Calculated properties

When PrRe2 [P6_3/mmc] is calculated with r2SCAN meta-GGA, the mean Bader charge (Pr) is 1.37 e and the mean Bader charge (Re) is -0.68 e.

When alumina [Pbca] is calculated with r2SCAN meta-GGA, the mean Bader basin volume (Al) is 3.2 Å³ and the mean Bader basin volume (O) is 11.9 Å³.

When K3NpO4(OH)2 [Pccn] is calculated with r2SCAN meta-GGA, the electron density of states mass is 48 m_e, the effective density of conduction states at 300 K is 8.3e+21 per cm³, the distance to the next conduction band is 0.00 eV, the hole mass is 5.1 m_e, the hole density of states mass is 4.3 m_e and the effective density of valence states at 300 K is 2.2e+20 per cm³.

When SrCdBiH [P4/nmm] is calculated with r2SCAN meta-GGA, the bulk over shear modulus is 1.79, the longitudinal sound speed is 3.01 km/s, the transverse sound speed is 1.70 km/s, the mean sound speed is 1.89 km/s, the Debye temperature is 195 K and the minimum lattice thermal conductivity is 0.43 W/(m K).